Simulation summary

[HSEsol] Cs2CuInBr6 (I4/mmm): mean atomic volume = 31 Å³/atom
[DFT (r2SCAN)] BaCuTe2 (P2_1/c): mean atomic volume = 30 Å³/atom